Simulation summary

Within PET-OMat-S (machine-learned potential), Sc2Te2Se in Cc (under +4.5% shear between [010] and [001]) is found to have a lowest zone-center optical phonon frequency (negative if imaginary) of 51.10 cm-1. RbBaSb in P6_3/mmc was studied in GAM, where its lowest zone-center optical phonon frequency (negative if imaginary) equals 24.69 cm-1. Rb2SrSnS4 in I-42m was studied in SevenNet-0+D3(BJ) (machine-learned potential), where its lowest zone-center optical phonon frequency (negative if imaginary) equals 54.07 cm-1. Within rVV10, HgB2C8N8 in P-3m1 (-3% isotropic strain within the (0001) plane) is found to have a lowest zone-center optical phonon frequency (negative if imaginary) of -47.46 cm-1.